Simulation summary

r²SCAN+rVV10, without spin-orbit coupling, over all directions run on Cu2MgSnSe4 (space group I-4) finished: me* = 0.09 m₀
r²SCAN+rVV10 run on Pd5GeSb (space group P4/mmm) finished: mean atomic volume = 16.0 Å^3/atom
BEEF-vdW run on TiPtSi (space group Pnma) finished: mean atomic volume = 15.0 Å^3/atom
DFT-r2SCAN run on Na2TeO4 (space group Pbcn), (110) slab finished: γ_surf = 0.50 J/m^2